{"compound": "PbCl2-type barium difluoride", "method": "EOM-CCSD", "mean energy of the F centre's absorption band by EOM-CCSD [eV]": 3.72, "photon energy of the lowest part of the F centre's band by EOM-CCSD [eV]": 3.63, "splitting of the F centre's band by EOM-CCSD [eV]": 0.26}
{"compound": "magnesium difluoride", "space_group": "P3̄1m", "method": "EOM-CCSD", "mean energy of the F centre's absorption band by EOM-CCSD [eV]": 5.81, "photon energy of the lowest part of the F centre's band by EOM-CCSD [eV]": 5.55, "splitting of the F centre's band by EOM-CCSD [eV]": 0.59}